Simulation summary

Task: estimate the r2SCAN result for Cs3KTe2 in P-4m2.
Answer: r2SCAN gap without the coupling 2.15 eV

Q: What does r2SCAN give for tetragonal RuSc4Zr in P4/mmm?
A: The interband ε2 (0.5 eV) is 75, the interband ε2 (0.75 eV) is 46, the interband ε2 (1 eV) is 36, the interband ε2 (1.25 eV) is 32, the interband ε2 (1.5 eV) is 23 and the interband ε2 (2 eV) is 13.

Q: What does r2SCAN give for trigonal IrO6PtZn in P-31c?
A: The mean Bader charge (Zn) is 1.46 e, the mean Bader charge (Pt) is 1.70 e, the mean Bader charge (Ir) is 2.20 e and the mean Bader charge (O) is -0.89 e.

Task: estimate the r2SCAN+U result for Tl3NiMn2F9 in P-3m1.
Answer: formation energy -2.5 eV/atom

Task: estimate the r2SCAN result for tetragonal Ga2MgSr3 in P4/mmm.
Answer: permittivity at 633 nm (ε1) -9.4 and permittivity at 633 nm (ε2) 11

Q: What does r2SCAN give for tetragonal Ac2BaTl3 in P4/mmm?
A: The formation energy is -0.5 eV/atom.

Task: estimate the r2SCAN result for trigonal CaIrO6Si in P-31c.
Answer: distance to the next valence band of its spin 0.00 eV

Q: What does r2SCAN give for cubic AlCoFe2 in F-43m (remark: metallic, and in good metals electrons carry most of the heat)?
A: The electronic thermal conductivity by Wiedemann Franz at 300 K (PBEsol) is 61 W/(m K), the bulk over shear modulus is 2.65, the longitudinal sound speed is 5.97 km/s, the transverse sound speed is 2.99 km/s, the mean sound speed is 3.36 km/s, the Debye temperature is 441 K and the minimum lattice thermal conductivity is 1.3 W/(m K).

Q: What does r2SCAN give for LaMgAl in Imma?
A: The states at the Fermi level per eV per atom of its element (La 5d) is 0.74, the states at the Fermi level per eV per atom of its element (La 4f) is 0.081 and the states at the Fermi level per eV per atom of its element (Al 3p) is 0.30.

Task: estimate the r2SCAN result for Sr2AgZn5 in Cmcm.
Answer: absorption of a small sphere in water (400 to 700 nm) 22 μm²/μm³ and absorption of a small sphere in water (700 to 1350 nm) 3.6 μm²/μm³

Q: What does r2SCAN give for orthorhombic Ca4GaSi3 in Pmm2?
A: The electrons per atom (filled shells, Ga 4s) is 1.4, the band centre from the Fermi level (filled shells, Ga 4s) is -6.18 eV, the electrons per atom (filled shells, Ga 4p) is 3.0, the band centre from the Fermi level (filled shells, Ga 4p) is -1.97 eV, the electrons per atom (filled shells, Si 3p) is 3.7 and the band centre from the Fermi level (filled shells, Si 3p) is -2.51 eV.

Q: What does r2SCAN give for tetragonal Ba2Ni in P42/mnm?
A: The states at the Fermi level per eV per atom of its element (Ba 5d) is 0.36 and the states at the Fermi level per eV per atom of its element (Ni 3d) is 0.10.